DFT results

MgMnO3 (R-3), at 600 K by r2SCAN+U -> median mean free path of heat carriers 22 nm, median v_g (heat carriers) 4.6 km/s, median phonon scattering time for heat-carrying modes 4.4 ps
rhombohedral AlScCO (No. 166) by r2SCAN (remark: without LO-TO splitting) -> highest Γ-point phonon frequency 759 cm^-1
monoclinic V2Bi4O11 (No. 8) by r2SCAN -> Fröhlich α (electrons) 4.75, electron polaron binding energy E_p 237 meV, polaron effective mass m*_p (electron) 10 mₑ, Frohlich coupling strength for holes 4.14, binding energy of the hole polaron 205 meV, m* (hole polaron) 6.5 mₑ
cubic ordered Ga0.75Al0.25P (No. 215), conduction electrons by HSE06 with spin–orbit coupling -> (PF/τ)_max (300 K) 13 ×10¹⁰ W/(m K² s), (PF/τ)_max (600 K) 43 ×10¹⁰ W/(m K² s), (PF/τ)_max (900 K) 91 ×10¹⁰ W/(m K² s)
BaCo2(AsO4)2 (R-3) by r2SCAN+U -> Ba root mean square displacement (1D RMSD) at 0 K 0.042 Å, Co root mean square displacement (1D RMSD) at 0 K 0.041 Å, As root mean square displacement (1D RMSD) at 0 K 0.035 Å, O root mean square displacement (1D RMSD) at 0 K 0.059 Å
monoclinic Al2O3 (aluminum(III) oxide) (No. 12), conduction electrons by r2SCAN with spin–orbit coupling -> Seebeck coefficient α for a doping density of 1e+18/cm³ at 300 K -376 μV/K, Seebeck coefficient α for a doping density of 1e+19/cm³ at 300 K -188 μV/K, Seebeck coefficient α for a doping density of 1e+20/cm³ at 300 K -56 μV/K
tetragonal Ba4As2S (No. 122) by r2SCAN+rVV10 -> Ba root mean square displacement (1D RMSD) at 0 K 0.042 Å, As root mean square displacement (1D RMSD) at 0 K 0.047 Å, S root mean square displacement (1D RMSD) at 0 K 0.063 Å
cubic Rh7Er4Sb6 (No. 229) by r2SCAN -> room-temperature resistivity 82.0 μΩ cm